| formula | space group | system | functional | mean outward relaxation of the nearest neighbours around the defect [angstrom] | displacement d_max of the most displaced host atom [angstrom] |
|---|---|---|---|---|---|
| TaW2MoS8 | P1 | neutral S vacancy (site 6 of 8), 24-atom cell | r2SCAN+D3(BJ) | -0.096 | 0.116 |